* monoclinic RuGaY2O6 (P2_1/c, #14), double counting: following, bands: r2scan, kelvin: 600, wavelength: 633: r2SCAN+DMFT at 600 K with a U on the anions reflectance at 633 nm by DMFT 11 %, absorption coefficient at 633 nm by DMFT 0.5 per μm, photon energy at which an insulator's absorption reaches 5 per μm by DMFT 3.9 eV, solar absorptance of an insulator's 200 nm film by DMFT 6 %
* rhombohedral V3TaO6 (R3, #146), double counting: following, bands: r2scan, kelvin: 600, wavelength: 633: r2SCAN+DMFT at 600 K with no U on the anions (remark: with a gap that is probably too wide) reflectance at 633 nm by DMFT 20 %, absorption coefficient at 633 nm by DMFT 8.9 per μm, photon energy at which an insulator's absorption reaches 5 per μm by DMFT 1.3 eV, solar absorptance of a 200 nm film by DMFT 70 %
* YMoO3 (Pnma), double counting: following, bands: r2scan, kelvin: 600, wavelength: 633: r2SCAN+DMFT at 600 K with no U on the anions reflectance at 633 nm by DMFT 19 %, absorption coefficient at 633 nm by DMFT 9.3 per μm, photon energy at which an insulator's absorption reaches 5 per μm by DMFT 1.1 eV, solar absorptance of a 200 nm film by DMFT 71 %
* trigonal WV2O6 (P321, #150), double counting: following, bands: r2scan, kelvin: 600, wavelength: 633: r2SCAN+DMFT at 600 K with no U on the anions reflectance at 633 nm by DMFT 20 %, absorption coefficient at 633 nm by DMFT 8.6 per μm, photon energy at which an insulator's absorption reaches 5 per μm by DMFT 0.7 eV, solar absorptance of a 200 nm film by DMFT 81 %
* orthorhombic V2NiO5 (Cmcm, #63), double counting: fixed, bands: r2scan, kelvin: 600, wavelength: 633: r2SCAN+DMFT at 600 K with no U on the anions and a fixed double counting reflectance at 633 nm by DMFT 16 %, absorption coefficient at 633 nm by DMFT 6.0 per μm, photon energy at which an insulator's absorption reaches 5 per μm by DMFT 0.4 eV, solar absorptance of an insulator's 200 nm film by DMFT 59 %
* Cu3CrS3 (R-3), double counting: following, bands: r2scan, kelvin: 600, wavelength: 633: r2SCAN+DMFT at 600 K with no U on the anions reflectance at 633 nm by DMFT 41 %, absorption coefficient at 633 nm by DMFT 40.0 per μm, photon energy at which an insulator's absorption reaches 5 per μm by DMFT 1.0 eV, solar absorptance of an insulator's 200 nm film by DMFT 86 %
* rhombohedral VGaO3 (R-3, #148), double counting: following, bands: r2scan, kelvin: 600, wavelength: 633: r2SCAN+DMFT at 600 K with no U on the anions reflectance at 633 nm by DMFT 15 %, absorption coefficient at 633 nm by DMFT 4.3 per μm, photon energy at which an insulator's absorption reaches 5 per μm by DMFT 1.0 eV, solar absorptance of a 200 nm film by DMFT 59 %
* thiospinel Rh2CoS4, double counting: following, bands: r2scan, kelvin: 600, wavelength: 633: r2SCAN+DMFT at 600 K with no U on the anions reflectance at 633 nm by DMFT 39 %, absorption coefficient at 633 nm by DMFT 26.0 per μm, photon energy at which an insulator's absorption reaches 5 per μm by DMFT 0.8 eV, solar absorptance of an insulator's 200 nm film by DMFT 92 %